vapor-phase reaction of the amidinate Rh(Me-amd)(CO) with HBr yielding RhH(Me-amd)Br(CO), Me-amd: N,N'-dimethylacetamidinate by PW6B95-D3(BJ)//ωB97X-D3(BJ) (remark: the same calculation in ωB97M-V missed its lab check on transition metals' reaction enthalpies) -> ΔH of reaction at 298 K -152.7 kJ mol⁻¹
free-standing Hf₀.₅Zr₀.₅O₂ slab (parent phase: antipolar orthorhombic Pbca, orientation: (001), cation layers: 6), indexed on a 10.0 × 5.2 × 5.1 Å cell, Hf and Zr in alternate planes, bare, doped with 1 Ti for Hf per 53 Å² cell, dopants in the second cation layer by r²SCAN+rVV10 (remark: not checked against measurements; includes a lasting rearrangement of the host) -> average bond-vector distortion on doping, cation layer 1 counted from the dopant side 0.37 Å, average bond-vector distortion on doping, cation layer 2 counted from the dopant side 0.34 Å, average bond-vector distortion on doping, cation layer 3 counted from the dopant side 0.17 Å, average bond-vector distortion on doping, cation layer 4 counted from the dopant side 0.03 Å, average bond-vector distortion on doping, cation layer 5 counted from the dopant side 0.01 Å, average bond-vector distortion on doping, cation layer 6 counted from the dopant side 0.01 Å
non-crystalline In-Ga oxide of metal composition In:Ga = 2:1, In atom (bonded to 6 O at 2.14 to 2.35 Å), defect-free, quenched sample 8 by r²SCAN with semicore states (remark: such values missed their lab check, which had only other elements; a learned potential made the glass; the sign means little, as η is near 1) -> ¹¹⁵In quadrupolar coupling constant C_Q 195 MHz
amorphous In-Ga-Zn oxide (In:Ga:Zn = 10:1:1), metal atom (of those within 4 Å) whose 1s level changes most at interstitial H (charge +1) by r²SCAN ΔSCF (remark: not checked against measurements; a learned potential made the glass; some sites aren't minima in HSE06; some sites include a lasting rearrangement of the glass) -> 1σ width of the In 3d core-level shift (CLS) distribution for the 22 sites where that species is In 0.27 eV
intermediate of the gas-phase silylation Pt(acac)2 + SiH2Cl2 → Pt(SiHCl2)(acac) + Hacac, singlet, whose only reacting bonds are the old Pt-O and the new Pt-Si; Hacac: acetylacetone (enol), acac: acetylacetonate by PBE0-D3(BJ)//ωB97X-D3(BJ) (remark: not checked against measurements) -> relative enthalpy at 298 K (vs. separated reactants) -62.2 kJ mol⁻¹
hydroxylated MgO(111) at a bridging-OH coverage of 13.1 per nm², band of the O-H stretch of hydrogen-bonded OH bonded to three Mg (the lower in wavenumber of 2 such; one mode per cell) at the reacting site after the step O-H* + Hf(NMe2)4 → O-Hf(NMe2)3* + HNMe2, 0.9 nm² cell by PBEsol (remark: the product may have lower forms) -> ⟨d⟩ of the stretching bonds 0.996 Å
amorphous In-Ga-Zn oxide (In:Ga:Zn = 4:2:3), O atom (bonded to 1 In and 2 Ga; 3.02 Å from the defect) at an O vacancy (charge +2; the missing O was bonded to 1 In, 1 Ga and 1 Zn; nearest metals In at 2.3 Å, Zn at 2.7 Å, Zn at 2.7 Å, Ga at 3.2 Å and Ga at 3.4 Å) by LAK on r²SCAN geometries (remark: such values missed their lab check; a learned potential made the glass; includes a lasting rearrangement of the glass) -> ¹⁷O C_Q 4.28 MHz
MoO₂(CH₃)I* + H* → MoO₂I* + CH₄* on Mo(111) by optB88-vdW//rev-vdW-DF2 (remark: this method puts whole depositions too far uphill; a pose with a barely broken bond is lower) -> reaction energy with each species adsorbed separately -0.06 eV